Computed values

Task: estimate the HSE06 result for Na4LiI5 (Immm, orthorhombic).
Answer: calculated band gap 4.7 eV

Task: estimate the PBEsol+D3 result for Cs2HgTe2 (Ibam, orthorhombic) (remark: doubtful: it includes the strain energy of another functional's geometry).
Answer: formation energy -0.9 eV/atom